Computed values

Crystal & Symmetry & Case & Functional & Remark & Result \\
\hline
wurtzite GaN with Li on 16.7% of the cation sites and Ta on 16.7% of the cation sites & - & stress-free, one quasi-random Ga32Li8Ta8N48 cell, single domain & PBEsol & not checked against measurements; the gap is narrow, which makes responses unsure & elastic modulus C11 233 GPa; elastic modulus C12 106 GPa; elastic modulus C13 81 GPa; elastic modulus C33 174 GPa; elastic modulus C44 67 GPa \\
o-HfO$_{2}$ & #29 & F-for-O substitution complexed with a Ti-for-Hf substitution, charge +2, spin 1/2, on the O site with 3 Hf at a mean 2.10 Å, about C1 symmetry, nucleus: Hf with 7 O at 2.02 to 2.33 Å, 2.33 Å from the atom with the most spin & HSE06 & the electron may be partly the host's own & ∫(ρ↑ − ρ↓) dV over the atom's Voronoi cell -0.004 electrons; integrated d spin density inside the atomic PAW sphere -0.004 electrons \\
α-cristobalite SiO2(101) with 4.9 single silanols per nm² & - & reaction O-H* + SiI4 → O-SiI3* + HI (first ligand exchange), 1.63 nm² cell & transition-state theory on HSE06-D3(BJ)//r2SCAN+rVV10 & r2SCAN+rVV10 missed its lab check on barriers & log10 of the first-order rate constant in s⁻¹ for barrier crossing from the adsorbed state at 300 °C 2.3; log10 of the first-order rate constant in s⁻¹ for barrier crossing from the adsorbed state at 400 °C 3.7 \\
aluminum-doped cubic-phase ZnS (F-43m) (Al on 1.56% of Zn sites, 4.0×10²⁰ Al atoms per cm³) & - & periodic dopants in the neutral charge state, lattice vectors of the r2SCAN-relaxed undoped host, spin-orbit effects omitted & LAK on r2SCAN geometries & not checked against measurements & rigid-band Fermi level above the CBM of the pristine host at the same electron density 0.680 eV; rigid-band DOS at E$_{F}$ of the host at the same n-type carrier concentration 1.2e+21 per eV per cm³ \\
a bilayer of HfSSe (Se-Hf-S from the bottom) on SnS2 in AbC AcB stacking & - & sites lettered from the bottom, anions in capitals, strained to a common lattice & rev-vdW-DF2 & not checked against measurements & calculated band gap 0.53 eV \\
4H-SiC & #186 & Mg-for-Si substitution complexed with a F interstitial, 4H polytype, charge 0, Cs symmetry, local vibrational mode: the 2nd highest of 6, mainly a stretch of C-F & r2SCAN & may lie within the host's longitudinal optical band & harmonic wavenumber shift Δν̃ of the ²⁶Mg-labelled defect relative to the ²⁴Mg defect -0.9 cm⁻¹ \\
gaseous SiH(NHtBu)2 & - & name: bis(tert-butylamido)hydridosilicon & binary-encounter-Bethe (BEB) theory on G0W0 levels//ωB97X-D3(BJ) & not checked against measurements & Maxwellian EII rate coefficient at kT_e = 2 eV 1.2e-15 m³/s; Maxwellian EII rate coefficient at kT_e = 3 eV 7.8e-15 m³/s; Maxwellian EII rate coefficient at kT_e = 5 eV 4.6e-14 m³/s; Maxwellian EII rate coefficient at kT_e = 10 eV 2.3e-13 m³/s \\
an extra Cd atom in amorphous Si3N4 & - & charge 0, mean over cells' lowest sites & r2SCAN & this method missed its lab check; a learned potential made the glass; the guest binds to a flaw of the glass in some cells & nearest-neighbor distance of Cd 2.22 Å \\
N$_{2}$H$_{4}$* → NH$_{2}$NH* + H* on Rh(211) precovered with 1.7 hfac nm⁻² & - & 1.78 nm² cell, hfac: hexafluoroacetylacetonate & rev-vdW-DF2 & this method missed its lab check on clean surfaces' barriers; the layer has a lower arrangement that the search missed; the barrier may be too high, as the path starts above the reactants' lowest state; the layer rearranges into a higher form than its reference, and a lower one may exist; the search may have missed a lower arrangement of the layer; the clean surface's cell may differ in width & coverage-induced shift of the transition-state energy from its clean-surface value, both relative to the gas phase -0.02 eV \\
AlH$_{2}$(N(CH$_{3}$)$_{3}$)(a) → AlH(N(CH$_{3}$)$_{3}$)(a) + H(a) on NiAl (100) with Al termination & - & - & harmonic transition-state theory on optB88-vdW//rev-vdW-DF2 & the same calculation in rev-vdW-DF2 missed its lab check on barriers & log10 of the forward rate constant in s⁻¹ at 200 °C 10.2; log10 of the forward rate constant in s⁻¹ at 300 °C 10.8; log10 of the forward rate constant in s⁻¹ at 400 °C 11.2; log10 of the site-normalized backward rate constant in s⁻¹ at unit coverages, 300 °C 8.4 \\
baddeleyite (ZrO$_{2}$) & - & Sc-for-Zr substitution complexed with an Y-for-Zr substitution, charge -1, spin 1/2, about C1 symmetry, nucleus: Zr with 7 O at 2.06 to 2.29 Å, 4.88 Å from the atom with the most spin & r2SCAN on HSE06 geometries & this charge is never the stable one & ⁹¹Zr quadrupole coupling constant C$_{Q}$ -22.7 MHz; ∫(ρ↑ − ρ↓) dV over the atom's Voronoi cell 0.000 electrons \\
alpha-Al$_{2}$O$_{3}$ & #167 & Ru-for-Al substitution, charge 0, spin 1/2, about C3 symmetry, nucleus: Al with 6 O at 1.85 to 1.99 Å, 3.54 Å from the atom with the most spin, mean of 3 alike & r2SCAN on HSE06 geometries & the isotropic part lacks core polarization & a$_{iso}$(²⁷Al) 3.39 MHz; ²⁷Al anisotropic hyperfine constant b (A∥ = a + 2b) 0.72 MHz \\
Te-substituted 2H-WSe$_{2}$ (P63/mmc, 2.08% of Se replaced, N_Te = 6.7×10²⁰ cm⁻³) & - & periodically doped bulk layered solid, neutral dopants, cell held at the pristine r2SCAN+rVV10 size and shape, no spin-orbit interaction & HSE06 on r2SCAN+rVV10 geometries & not checked against measurements & shift of the valence band maximum on doping, referenced to the host atomic cores 0.003 eV; Bloch character retained by the valence band edge 100 %; VBM weight on Te 0.7 %; CBM shift upon doping, with host-core alignment -0.016 eV; conduction-band-edge spectral weight after doping 99 %; tellurium character of the conduction band edge 1.5 % \\
an Al vacancy near the interface of SiO2 on the polar faces of Al0.25Ga0.75N & - & 3.1 Å into the Al0.25Ga0.75N from interface 1, the metal face, (0001), of Al0.25Ga0.75N against SiO2, at a site bonded to 4 N & r2SCAN & one site in one model; one charge is only metastable; the defect moves or rebonds away from this site; not converged with the cell's size; an unsure charge correction; the same calculation in HSE06 missed its lab check & energy of the +4/+3 transition level relative to the valence-band edge of Al$_{0.25}$Ga$_{0.75}$N -0.35 eV \\
dissociation of MoOCl$_{4}$* into MoCl$_{4}$* and O* on the Si-terminated Mo$_{3}$Si(110) surface precovered with 8.9 Si atoms/nm² & - & 1.35 nm² of surface per periodic cell & optB88-vdW//rev-vdW-DF2 & the same calculation in rev-vdW-DF2 missed its lab check on clean surfaces' barriers; an adsorbed state may be short-lived; it may split as it lands; the surface itself rearranges; only an estimate, as no saddle converged & reaction barrier measured from the adsorbed reactant 1.35 eV \\
bare TiO$_{2}$ anatase (101) surface & - & intact adsorbed SiHCl3, adsorbate coverage of 0.86 per nm² & r2SCAN on r2SCAN+rVV10 geometries & at best metastable, as a reacted form is lower & adsorbate-induced vacuum level shift relative to the adsorbate-free surface -0.32 eV \\